DFT results

Crystal & Case & Functional & Remark & Lower limit of log10 of the uptake rate on oxidised Mo over that on Si3N4 (250 °C) & Lower limit of log10 of the uptake rate on oxidised Mo over that on Si3N4 (350 °C) & Upper limit of log10 of the uptake rate on oxidised Mo over that on Si3N4 (250 °C) & Upper limit of log10 of the uptake rate on oxidised Mo over that on Si3N4 (350 °C) \\
\hline
amorphous MoO3 with 4.1 OH per nm² (a model of molybdenum's native oxide) versus amorphous Si3N4 with 4.3 NH2 and 4.3 NH per nm² & initial uptake of bis(acetylacetonato)dioxomolybdenum with no inhibitor, precursor at 10 Pa & transition-state theory on r2SCAN+rVV10 (no better than guessing on published processes) & this method missed its lab check on sticking probabilities; first steps on ideal surfaces, not a film's selectivity; one patch of a glass that a learned potential made; the limits are for a further step that takes 1 s or no time; the slab has a lower form; this approach missed its lab check on selectivity; uptake on Si3N4 may be too low; uptake on oxidised Mo is rough & -8.2 & -7.0 & 2.2 & 0.5 \\